Computed values

According to r2SCAN+U, Ca8PbCu7F32 (space group Cmmm, no. 65) has a mean linear thermal expansion at 300 K in the full quasi-harmonic approximation by r2SCAN+U of 18.1 10⁻⁶/K and a share of the positive part of the expansion at 300 K that modes with a negative Grüneisen parameter cancel, by r2SCAN+U of 2 %.